When a monoclinic CrSc2F8(0 1 0) slab (space group C2/m, monoclinic) (terminated by 2 F over Sc2CrF4) is calculated with r2SCAN+U, the F surface-atom displacement along the outward normal, referenced to the slab center is 0.02 Å.
When a hexagonal Pb3Zr5Sb(11-22) slab (space group P63/mcm, hexagonal) (terminated by Pb over 2 Zr) is calculated with r²SCAN, the Pb surface-atom displacement along the outward normal, referenced to the slab center is 0.01 Å.
When a triclinic V2NiTe2O10(1 0 1) slab (space group P-1, triclinic) (terminated by half a layer of Te over O) is calculated with r2SCAN+U, the Te surface-atom displacement along the outward normal, referenced to the slab center is -0.03 Å.
We ran r²SCAN on an orthorhombic Co3Hf2Si4(1 1 0) slab (space group Pbcn, orthorhombic) (terminated by Hf over Si) and found that its Hf surface-atom displacement along the outward normal, referenced to the slab center is -0.16 Å.
We ran r²SCAN on an orthorhombic GaO(0 1 0) slab (space group Imm2, orthorhombic) (terminated by half a layer of O over Ga) and found that its O surface-atom displacement along the outward normal, referenced to the slab center is -0.11 Å.
When a tetragonal Au4Mn(1 1 0) slab (space group I4/m, tetragonal) (terminated by Au over Au and Mn) is calculated with r²SCAN, the Au surface-atom displacement along the outward normal, referenced to the slab center is -0.16 Å.
We ran r2SCAN+U on a triclinic MoZr2O6(0 1 0) slab (space group P-1, triclinic) (terminated by Zr over O) and found that its Zr surface-atom displacement along the outward normal, referenced to the slab center is -0.53 Å.
We ran r2SCAN+U on the (001) surface of ZrVO4 (space group C2/m) (ending in O over O and ZrV) and found that its O surface-atom displacement along the outward normal, referenced to the slab center is 0.05 Å.
We ran r²SCAN on the (310) surface of Ag4OF2 (space group C2/m) (ending in Ag over F, Ag and O) and found that its Ag surface-atom displacement along the outward normal, referenced to the slab center is -0.14 Å.
When a trigonal Cr2Al4O9(10-10) slab (space group P-3c1, trigonal) (terminated by O over Al2O2) is calculated with r2SCAN+U, the O surface-atom displacement along the outward normal, referenced to the slab center is 0.06 Å.
We ran r²SCAN on a monoclinic InCa4Ge4(3 0 -1) slab (space group C2/c, monoclinic) (terminated by Ca over Ge) and found that its Ca surface-atom displacement along the outward normal, referenced to the slab center is -0.11 Å.
When a trigonal AgPd2Ba6(10-10) slab (space group P-31m, trigonal) (terminated by half a layer of Ba2Ag over Ba2Pd) is calculated with r²SCAN, the Ba surface-atom displacement along the outward normal, referenced to the slab center is -0.18 Å and the Ag surface-atom displacement along the outward normal, referenced to the slab center is -0.16 Å.
When the (01-12) surface of PdRhO2 (space group R-3m) (ending in O over PdRh) is calculated with r²SCAN, the O surface-atom displacement along the outward normal, referenced to the slab center is -0.06 Å.
When the (010) surface of LiGe2N3 (space group Cmc21) (ending in LiGe2N2 over N) is calculated with r²SCAN, the Ge surface-atom displacement along the outward normal, referenced to the slab center is -0.28 Å, the Li surface-atom displacement along the outward normal, referenced to the slab center is -0.10 Å and the N surface-atom displacement along the outward normal, referenced to the slab center is -0.05 Å.
When a monoclinic SbSe2(3 1 -2) slab (space group C2/m, monoclinic) (terminated by Se over Se, Se and SbSe) is calculated with r2SCAN+rVV10, the Se surface-atom displacement along the outward normal, referenced to the slab center is 0.01 Å.
When a tetragonal LaTe2(1 0 0) slab (space group P4/nmm, tetragonal) (terminated by half a layer of LaTe2 over LaTe2) is calculated with r2SCAN+rVV10, the La surface-atom displacement along the outward normal, referenced to the slab center is -0.42 Å.